DFT results

According to r2SCAN+U, Cu3ZrO4 (space group C2/m) has a volume of 13 Å³/atom.
According to r²SCAN, TlBaLaSi$_3$O$_9$ (space group P$\bar{1}$) has a calculated band gap of 4.2 eV.
At the r2SCAN+U level, V$_2$SiO$_5$ (space group Fddd) shows a shear modulus of 73 GPa and a Young's modulus of 195 GPa.
According to r2SCAN+rVV10, K$_2$Cu$_3$Se$_3$ (space group P6$_3$/mcm) has a net moment of 0.0 μB/atom.
At the r²SCAN level, RbBiS$_2$ (space group R$\bar{3}$m) shows a density of 5.16 g/cm³, an energy above competing phases of -44 meV/atom and a cohesive energy of 3.14 eV/atom.
At the r²SCAN level, Yb$_2$Au$_3$Al$_5$ (space group Cmc2$_1$) shows a density of 9.47 g/cm³, an energy above competing phases of 14 meV/atom, a cohesive energy of 3.89 eV/atom and a states at Fermi level of 0.62 per eV per atom.
According to r²SCAN, a Ga$_3$SiAs$_3$(41$\bar{5}$0) slab (space group R3) has a surface energy of 0.8 J/m2.
According to r²SCAN, an ordered ZnTe$_{0.75}$S$_{0.25}$(210) slab (space group Pmc2$_1$) has a surface energy of 0.3 J/m2.
At the r²SCAN level, Fe$_2$GeS$_4$ (space group I$\bar{4}$2m) shows a largest atomic moment of 3.15 μB, a magnetisation of 0.00 T and a lead of parallel spins over the best other order of -199 meV per magnetic atom. Experiment gives Fe2GeS4 (phase not stated) an ordered moment of 3.6 μB (for Fe, 4.2 K, Fe II site).
At the HSE06 level, KTl$_3$Te$_2$SeS (space group P2$_1$) shows a calculated band gap of 1.3 eV.
According to HSE06, CuSiF$_6$ (space group P$\bar{1}$) (temperature: 300) (remark: without scattering by spins) has a lattice thermal conductivity in its best direction at 300 K by the Boltzmann equation in HSE06 of 4.87 W/(m K), a mean lattice thermal conductivity with one isotope of each element at 300 K by the Boltzmann equation in HSE06 of 3.63 W/(m K), a lattice thermal conductivity along a at 300 K by the Boltzmann equation in HSE06 of 3.41 W/(m K), a lattice thermal conductivity along b at 300 K by the Boltzmann equation in HSE06 of 3.47 W/(m K) and a lattice thermal conductivity along c at 300 K by the Boltzmann equation in HSE06 of 4.84 W/(m K).
At the phonons at Γ and the response to a field (r2SCAN+rVV10) level, Zn$_2$Sn$_3$Te$_5$ (space group R3m) (temperature: 600, bands: hse06, carriers: electrons, doping: 19) shows a static permittivity, as AMSET was given it of 40.4 and a polar phonon's effective energy of 14 meV.